NiPd3, (0001)-cut slab, about 9 Å thick, with Zn for the outermost Pd by DFT (r2SCAN) → electron work function 4.66 eV
SnNi2U2 (P4/mbm, no. 127), (100)-oriented surface, 6.7 Å film by DFT (LDA) → electron work function 3.71 eV
Ca3IrIn3Ge2 (P-62m), (10-10) surface, 12.6 Å film by optB88-vdW → electron work function 2.80 eV
HfTi5Ga6 (Immm), (001) surface, 17.9 Å film by HISS → electron work function 4.16 eV
IrTi3O (Cmcm, no. 63), (110)-oriented surface, 8.6 Å film by HSE12s (remark: doubtful: the cells may differ in a second way, such as a distortion that only some of them made, so their differences needn't come from the stated change) → electron work function 3.03 eV
Cu4Ni3 (C2/m, no. 12), (100)-oriented surface, 16.1 Å film by DFT (PBEsol) → electron work function 4.51 eV
NiPt3Co2 (P-3m1, no. 164), (0001)-oriented surface, 12.9 Å film by DFT (PBEsol) → electron work function 5.24 eV
CoW (R-3m, no. 166), (11-20)-oriented surface, 5.4 Å film by optB88-vdW → electron work function 3.98 eV